Palladium substituting for silicon in α-quartz silica (μ_tot(q = 0) = 2 μB, μ_tot(q = -1) = 1 μB, q = -1 in a metastable atomic configuration) was studied in hybrid DFT (HSE06) (remark: the spin is unsure; a lower state was found; such values missed their lab check), where its reorganization energy in charge state 0, from the optimized geometry of charge state -1 equals 1.09 eV, its S (q = 0, from the q = -1 geometry) equals 38, its effective phonon energy ħΩ in charge state 0, along the 0/-1 configuration coordinate equals 22 meV, its reorganization energy in charge state -1, from the optimized geometry of charge state 0 equals 1.16 eV, its S (q = -1, from the q = 0 geometry) equals 35 and its effective phonon energy ħΩ in charge state -1, along the 0/-1 configuration coordinate equals 26 meV.
Within DFT (r2SCAN), nickel substituting for hafnium in monoclinic hafnium oxide (No. 14) (total magnetization (μB): 2 for q = -2, 1 for q = -3) (remark: from an extrapolated curve; such values missed their lab check) is found to have a reorganization energy in charge state -3, from the optimized geometry of charge state -2 of 1.50 eV.
Pt on Ga's site in wurtzite GaN (P63mc) (net spin 2 μB at charge +1 and 3 μB at charge 0) was studied in DD-r2SCAN (remark: such values missed their lab check), where its reorganization energy in charge state +1, from the optimized geometry of charge state 0 equals 0.53 eV, its S (q = +1, from the q = 0 geometry) equals 14, its effective phonon energy ħΩ in charge state +1, along the +1/0 configuration coordinate equals 32 meV, its reorganization energy in charge state 0, from the optimized geometry of charge state +1 equals 0.61 eV, its S (q = 0, from the q = +1 geometry) equals 15 and its effective phonon energy ħΩ in charge state 0, along the +1/0 configuration coordinate equals 34 meV.
Within DFT (r2SCAN), the hydrogen-phosphorus pair (H_i–P_Si) in beta-silicon nitride (No. 176) (total magnetization (μB): 1 for q = -1, 0 for q = -2) (remark: it has rearranged away from the named sites; one charge is never the lowest (negative U); such values missed their lab check) is found to have a reorganization energy in charge state -1, from the optimized geometry of charge state -2 of 1.24 eV, a S (q = -1, from the q = -2 geometry) of 25, an effective phonon energy ħΩ in charge state -1, along the -1/-2 configuration coordinate of 44 meV, a reorganization energy in charge state -2, from the optimized geometry of charge state -1 of 1.20 eV, a S (q = -2, from the q = -1 geometry) of 21 and an effective phonon energy ħΩ in charge state -2, along the -1/-2 configuration coordinate of 52 meV.